rock-salt ZnO, beryllium interstitial by the study of a defect (r2SCAN, against HSE06's band edges) → E_form (mid-gap Fermi level, growth conditions favoring the defect) 1.25 eV, energy to form the interstitial from its elemental reservoir at a mid-gap Fermi level -2.07 eV
tetragonal Be2GeSiN4 in I-4, No. 82, lithium dopant on a beryllium site by the study of a defect (r2SCAN, against HSE06's band edges, with one trapped carrier's self-interaction removed) → E_form (mid-gap Fermi level, growth conditions favoring the defect) 1.35 eV
Pb5Zr3Ti2O15 in Cm, Co on Ti's site by the study of a defect (r2SCAN, against HSE06's band edges) → E_form (mid-gap Fermi level, growth conditions favoring the defect) 0.32 eV
ZnBe2Se3 in Cc, N on Se's site by the study of a defect (r2SCAN, against HSE06's band edges) → E_form (mid-gap Fermi level, growth conditions favoring the defect) 1.33 eV
KC3O4N3 in C2/c, B on C's site by the study of a defect (r2SCAN+rVV10, against HSE06's band edges, with one trapped carrier's self-interaction removed) → E_form (mid-gap Fermi level, growth conditions favoring the defect) -0.02 eV
orthorhombic Hg2CdTe2S in Cmc2_1, No. 36, fluorine interstitial by the study of a defect (r2SCAN+rVV10, against HSE06's band edges) → E_form (mid-gap Fermi level, growth conditions favoring the defect) 1.07 eV, energy to form the interstitial from its elemental reservoir at a mid-gap Fermi level -2.02 eV
InP, nickel dopant on an indium site by the study of a defect (r2SCAN+rVV10, against HSE06's band edges) → E_form (mid-gap Fermi level, growth conditions favoring the defect) 1.89 eV
monoclinic LaYO2(O2) in Cm, No. 8, strontium dopant on a lanthanum site by the study of a defect (r2SCAN, against HSE06's band edges, with one trapped carrier's self-interaction removed) → E_form (mid-gap Fermi level, growth conditions favoring the defect) -1.08 eV
cubic YSc3O6 in Ia-3, No. 206, manganese dopant on an yttrium site by the study of a defect (r2SCAN, against HSE06's band edges) → E_form (mid-gap Fermi level, growth conditions favoring the defect) 0.39 eV
Ba2Y2O5 in C2/m, Ca on Y's site by the study of a defect (r2SCAN, against HSE06's band edges, with one trapped carrier's self-interaction removed) → E_form (mid-gap Fermi level, growth conditions favoring the defect) -0.21 eV
ilmenite-type MgSnO3 in R-3, No. 148, scandium dopant on a tin site by the study of a defect (r2SCAN, against HSE06's band edges, with one trapped carrier's self-interaction removed) → E_form (mid-gap Fermi level, growth conditions favoring the defect) 1.15 eV
alacranite (As8S9), antisite arsenic on the sulfur sublattice by the study of a defect (r2SCAN+rVV10, against HSE06's band edges) → E_form (mid-gap Fermi level, growth conditions favoring the defect) 1.17 eV